First-principles data

Experimentally, Si3N4 (amorphous) has a band gap of 5.0 eV (approximate value). willemite-II silicon nitride [I-43d, #220] was studied in DFT-PBEsol, where its calculated band-gap energy equals 3.95 eV.

Within DFT (r2SCAN), hexagonal TaMo2CN2 [P-6m2, #187] is found to have a ρab (phonon-limited, 300 K) of 17.10 μΩ·cm, a ρc (phonon-limited, 300 K) of 15.14 μΩ·cm, a total EPC strength λ of 0.308 and a mean free path le of conduction electrons at 300 K of 9.444 nm.